First-principles data

- monoclinic Ga1 In2 Sb3 (No. 6), -1.5% uniaxial strain along [001]: DFT (PBE) volume 34.0 Å³/atom
- Mo4S7Se (P3m1), -4.5% biaxial strain in the (0001) plane, other dimensions held: GFN1-xTB (tight binding) (remark: doubtful: it relaxed to a cell whose proportions differ from the given one's by over 8%) energy relative to the unstrained cell 46.31 meV/atom, mean in-plane stress, positive in tension -9.924 GPa
- rhombohedral Cu1 Nb1 (No. 166): revPBE density of states within about 0.2 eV of the Fermi level 0.858 states/eV per atom, mean Fermi velocity 5.360 10⁵ m/s
- tetragonal Cr2 N3 Zr1 (No. 139): PW91 (remark: not the ground state) density of states within about 0.2 eV of the Fermi level 0.363 states/eV per atom, spin polarisation near the Fermi level 24.14 %, largest spin moment on one atom 2.405 μB
- GeSnO3 (Amm2): r2SCAN meta-GGA calculated band gap 1.86 eV
- orthorhombic Bi1 Cu3 P1 (No. 25): DFT (PBE) lowest optical phonon at the zone centre (negative if imaginary) 49.61 cm⁻¹
- hexagonal Be3 Ga1 (No. 187): DFT (PBEsol) (remark: without LO-TO splitting) highest zone-center phonon frequency 568 cm-1
- tetragonal Cd1 Mo1 O6 Te1 (No. 113), +2.4% biaxial strain in the (001) plane: rev-vdW-DF2 energy relative to the unstrained cell 7.666 meV/atom, mean in-plane stress, positive in tension 3.721 GPa
- Ag3SBr (Fmm2): DFT (PBEsol) energy relative to the R3 structure 12.01 meV/atom
- BiSbSeTe2, sheet, +1% biaxial strain in its plane: rSCAN mean electron effective mass 0.11 m_e
- Sr2BiNbO6 (P4/mmm), at 20 GPa: PET-OMAD-S (machine-learned potential) volume 13.1 Å³/atom
- monoclinic Os1 Sb1 Se1 (No. 14): DFT-LDA volume 19.6 Å³/atom
- antimony telluride (Sb2Te3), freestanding sheet, +0.5% biaxial strain in its plane: HSE06@PBE electron affinity 4.00 eV
- zinc-blende Si0.5Ge0.5, +3.6% biaxial strain in the (110) plane: DFT (PBE) lowest optical phonon at the zone centre (negative if imaginary) 365.7 cm⁻¹
- tetragonal Ba1 Fe2 O6 Zr1 (No. 123): rSCAN net magnetic moment 0.78 μB/atom
- Ta3AlC2 (P63/mmc), -1% uniaxial strain along [1-100]: DFT (PBE) density of states within about 0.4 eV of the Fermi level 0.193 states/eV per atom, energy relative to the unstrained cell 1.672 meV/atom, uniaxial stress, positive in tension -4.054 GPa